First-principles data

amorphous SiO2 with 4.1 OH per nm², reaction O-H* + MoO2Cl2 → O-MoO2Cl* + HCl at a full inhibitor layer of (dimethylamino)trimethylsilane (bound by SiMe3(NMe2) + H* → SiC3H9* + C2H7N; 2.8 per nm²), less one molecule per cell,, 1.45 nm² cell | HSE06-D3(BJ)//r2SCAN+rVV10 (remark: not checked against measurements; one patch of a glass that a learned potential made; the slab has a lower form) | transition-state level, with the zero of energy at the separated reactants: 0.24 eV | activation barrier from the adsorbed state: 0.81 eV | adsorbed-product state energy with respect to the isolated reactants: -0.25 eV | ΔE_rxn (separated reactants → separated products): 0.07 eV